Simulation summary

When MgMnGa2 (space group P4/mmm) is calculated with r²SCAN, the maximum ρλ over the transport axes is 19.5 ×10⁻¹⁶ Ω m².